* α-cristobalite SiO2(101) surface with 2.4 trimethylsiloxy and 2.4 OH groups per nm², band of the antisymmetric C-H stretch of CH3 bonded to Si (24 modes per cell), cell area 1.6 nm²: r2SCAN+rVV10 (remark: one of several forms of this termination) mean bond distance of the stretching bonds 1.093 angstrom, Cartesian IFC between the bonded atoms in the bond direction 30.2 eV/Å²
* initially clean amorphous InGaZnO4 after adsorption of 6.0 HF/nm², removal of one surface atom as H2O(g), 1.16 nm² surface cell: RPBE//r2SCAN+rVV10 (remark: not checked against measurements; a rebuilt layer, which a real surface needn't reach; an upper bound; one patch of a glass that a learned potential made) energy of removal at the most favourable site found, using surface ligands where any are needed 0.94 eV